At the PBEsol on HSE06 geometries level, Co on a lattice site (Co_{C}) in cubic diamond (carbon) (charge -2, spin 3/2, about Td symmetry, nucleus: C with 4 C at 1.49 to 1.56 Å, 2.56 Å from the atom with the most spin, mean of 12 alike) shows an isotropic ¹³C hyperfine coupling a of 0.54 MHz, an axial ¹³C hyperfine coupling b (A∥ = a + 2b) of 0.76 MHz and a net spin on the atom (in its Voronoi cell) of 0.018 electrons. At the LC-ωPBE-D3(BJ)/SMD//B3LYP-D4 with no outer waters level, the aqueous-phase ligand substitution [Ru(C₅H₇O₂)(H₂O)₄]²⁺ + C₅H₇O₂⁻ → [Ru(C₅H₇O₂)₂(H₂O)₂]⁺ + 2 H₂O (ligand, in any protonation state: acetylacetonate) (remark: the same calculation in ωB97M-V/SMD missed its lab check; the method's mean absolute error on like measurements is 10.4 log units) shows a log10 of the binding constant at 25 °C of 24.1. According to r2SCAN, an O atom (bonded to 3 Ga; to 2 Ga without the defect; 3.24 Å from the defect) at interstitial H (charge +1; as a hydroxyl; nearest metals Ga at 2.5 Å, Ga at 2.6 Å, Ga at 2.6 Å, Ga at 2.7 Å and Ga at 3.3 Å) in gallium zinc oxide (amorphous, 5 Ga per 1 Zn) (remark: such values missed their lab check; a learned potential made the glass; includes a lasting rearrangement of the glass) has a quadrupole coupling C_Q of ¹⁷O of 5.66 MHz and a field-gradient asymmetry η of 0.30. According to r2SCAN-D4//ωB97X-D3(BJ), the gas-phase conversion of WCl₂I₃ to WClI₄ via protonolysis by HI with release of HCl (remark: the same calculation in ωB97M-V missed its lab check on transition metals' reaction enthalpies; strong spin-orbit coupling is left out) has a reaction enthalpy at 298 K of 8.4 kJ/mol. At the harmonic transition-state theory on RPBE//rev-vdW-DF2 level, HCOOH* → HCO* + OH* on Rh(111) precovered with 9.9 F atoms/nm² (1.01 nm² cell) (remark: the layer rearranges into a higher form than its reference, and a lower one may exist) shows a log10 of the forward rate constant in s⁻¹ (200 °C) of -11.6, a log10 of the forward rate constant in s⁻¹ (300 °C) of -7.3, a log10 of the forward rate constant in s⁻¹ (400 °C) of -4.2, a log10 of the backward rate constant in s⁻¹ (300 °C, per site at unit coverages) of 6.8 and a log10 of the reaction probability per collision from the gas (300 °C, if the layer doesn't block it) of -20.0. According to RPBE//rev-vdW-DF2, the decomposition of adsorbed SiH₃CH₃ to adsorbed SiH₂CH₃ and adsorbed H on the silicon-terminated (10-11) face of hexagonal MoSi₂ (remark: the reactant is unbound in this method, so this means little) has an activation barrier from the adsorbed reactant of 0.69 eV. According to binary-encounter-Bethe (BEB) theory on G0W0 levels//ωB97X-D3(BJ), gaseous Nb(OH)2 (name: dihydroxoniobium) (remark: not checked against measurements) has a total electron-impact ionization cross section at 50 eV of 9.99 Å², a total electron-impact ionization cross section at 70 eV of 10.5 Å², a total electron-impact ionization cross section at 100 eV of 10.2 Å², a total electron-impact ionization cross section at 200 eV of 8.26 Å², a total electron-impact ionization cross section at 500 eV of 4.96 Å² and a total electron-impact ionization cross section at 1000 eV of 3.03 Å². At the HSE06 level, the complex formed by substitutional Li on the Al site and substitutional Be on the Al site (Li_{Al}–Be_{Al}) in wurtzite aluminum nitride (charge -1, spin 1, about C1 symmetry, nucleus: N with 3 Al at 1.89 to 1.90 Å and 1 Li at 2.30 Å, 3.44 Å from the atom with the most spin) shows a principal ¹⁴N hyperfine value (smallest in size) of -6.29 MHz, a principal ¹⁴N hyperfine value (middle in size) of -6.65 MHz, a principal ¹⁴N hyperfine value (largest in size) of 44.6 MHz and a core-polarization part of the isotropic ¹⁴N hyperfine coupling of -16.9 MHz.